When Sr2Ca2BiSbO in I4mm is calculated with r²SCAN+rVV10 and r²SCAN (remark: signs depend on the cell's orientation), the piezoelectric strain coefficient (d15) is 0.1 pC/N, the piezoelectric strain coefficient (d31) is -1.2 pC/N and the piezoelectric strain coefficient (d33) is 4.8 pC/N.